Calculated properties

[transition-state theory on rev-vdW-DF2//r2SCAN+rVV10 (no better than guessing on published processes)] clean TiN(100) vs. a-SiO2 with 4.1 OH/nm², initial uptake of bis(cyclopentadienyl)ruthenium after the inhibitor bis(dimethylamino)dimethylsilane (100 Pa; a full layer wherever it stays), precursor supplied at 10 Pa (remark: this method missed its lab check on sticking probabilities; first steps on ideal surfaces, not a film's selectivity; one patch of a glass that a learned potential made; the limits are for a further step that takes 1 s or no time; the slab has a lower form; this approach missed its lab check on selectivity; uptake on SiO2 may be too high; uptake on TiN(100) is rough): lower limit of log10 of the uptake rate on TiN(100) over that on SiO2 (150 °C) = 13.9, lower limit of log10 of the uptake rate on TiN(100) over that on SiO2 (250 °C) = 11.1, upper limit of log10 of the uptake rate on TiN(100) over that on SiO2 (150 °C) = 18.9, upper limit of log10 of the uptake rate on TiN(100) over that on SiO2 (250 °C) = 15.2